At the r2SCAN+rVV10 level, K5CuSb2 [No. 166] shows an effective mass of electrons in the (001) plane of 0.24 m_e and an electron effective mass along [001] of 0.22 m_e.

At the r2SCAN+rVV10 level, Sr2CdBiSb [Cmc21] shows an electron effective mass along [001] of 0.096 m_e, an electron m* (∥ b) of 0.097 m_e and a m_e* along a of 0.13 m_e.

According to r2SCAN+rVV10, C6H8MnN8O4 [No. 58] has a m_e* along a of 10 m_e.

At the r²SCAN level, Na2Gd2Ti3O10 [I4/mmm] shows an effective mass of electrons in the (001) plane of 0.47 m_e.